1. Sr15NiGe16O48 (Imm2): r2SCANh energy of formation -2.4 eV per atom
2. Ba3BO3P (No. 194): DFT-r2SCAN energy of formation -2.5 eV per atom
3. stage-1 rubidium graphite: DFT-r2SCAN energy of formation -0.1 eV per atom [experiment: formation enthalpy -47.8 kJ/mol]
4. MoCd7Hg8Te8S8 (No. 1): r2SCAN+rVV10 energy of formation -0.3 eV per atom
5. Zn7WGe8As12P4 (No. 1): DFT-r2SCAN energy of formation -0.1 eV per atom
6. cubic antiperovskite InMn3N: r2SCAN+rVV10 energy of formation -0.4 eV per atom
7. BiSc3O (No. 221): r2SCAN+rVV10 energy of formation -1.5 eV per atom
8. Be2BaN2 (No. 140): r2SCAN+rVV10 energy of formation -1.2 eV per atom
9. GaGeTe (gallium germanium telluride) (No. 166): r2SCAN+D4 energy of formation -0.3 eV per atom
10. Hf6Zr3O (Cmc21): DFT-r2SCAN energy of formation -0.6 eV per atom
11. CuAu-type GaInP2: r2SCAN+rVV10 energy of formation -0.4 eV per atom
12. SrZnC2O6 (No. 148): DFT-r2SCAN energy of formation -2.0 eV per atom
13. V15Nb16SbO80 (No. 8): DFT-r2SCAN energy of formation -2.7 eV per atom
14. PtNi2Si4 (No. 12): DFT-r2SCAN energy of formation -0.5 eV per atom
15. IrIn31Te16Se32 (No. 8): r2SCAN+rVV10 energy of formation -0.5 eV per atom
16. Sc2AsS (No. 166): r2SCAN+rVV10 energy of formation -1.9 eV per atom
17. Al3Hf5 (No. 193): r2SCAN+rVV10 energy of formation -0.3 eV per atom
18. Ba9Ge4O (No. 87): r2SCAN+rVV10 energy of formation -1.0 eV per atom
19. Sn3InY2 (No. 65): DFT-r2SCAN energy of formation -0.6 eV per atom
20. SnZnCu2TeSe3 (No. 1): HSE06+D3 energy of formation -0.4 eV per atom
21. CuZr3P8O28 (No. 1): DFT-r2SCAN energy of formation -2.5 eV per atom
22. IrMn3Ta2 (No. 166): DFT-r2SCAN energy of formation -0.3 eV per atom
23. Zr2CdIn (P4/mmm): DFT-r2SCAN energy of formation -0.3 eV per atom
24. SnFe10Ba3O20 (No. 12): DFT-r2SCAN energy of formation -2.0 eV per atom
25. Zn2Mo3N (No. 213): revTPSS energy of formation -0.2 eV per atom
26. CdCu2O4 (No. 88): r2SCANh energy of formation -0.8 eV per atom
27. InSb2Te4 (No. 166): vdW-DF3-opt2 energy of formation -0.2 eV per atom
28. Ga2Cd4HgSe8 (No. 119): r2SCAN+rVV10 energy of formation -0.6 eV per atom
29. Ca2PaP3 (C2/m): DFT-r2SCAN energy of formation -1.5 eV per atom
30. BiYGeO5 (No. 61): DFT-r2SCAN energy of formation -2.4 eV per atom
31. NiAl2O4 (nickel aluminum oxide) (No. 74): DFT-HSE06 energy of formation -2.7 eV per atom [experiment: NiAl2O4 (cubic, Fd-3m): formation enthalpy -1920.5 kJ/mol, or -2.8435 eV/atom (298 K)]
32. HfScN2 (No. 166): DFT-PBEsol energy of formation -2.1 eV per atom